First-principles data

| Crystal | Symmetry | System | Method | Calculated band gap [eV] | experimental value |
|---|---|---|---|---|---|
| tellurium | P3_121 | +1% axial strain along [0001] at fixed cross-section | GW (G0W0@r²SCAN) | 0.98 | unstrained Te (P3121): band gap = 0.34 eV (direct) |
| zinc titanium nitride | I-42d | [001], [100] shear strain component = +1.12% | DD-PBE0 | 2.62 | - |
| InB3N4 | P-4m2 | - | DD-RSH-CAM | 3.31 | - |
| Ge2SiN4 | Imma | - | PBE0 | 4.41 | - |
| InGa4PAs4 | R3m | +1.5% biaxial (0001) strain at constant perpendicular cell length | r2SCAN | 0.41 | - |
| KTlI2 | R3m | fixed RbTlI2 cell | HSE06 | 3.64 | - |
| B19 WIr | - | biaxially strained by -2.25% in the (010) plane | HSE12+SOC | 0.00 | - |
| Cu2ZnAl2Se5 | Cm | - | r2SCAN | 0.93 | - |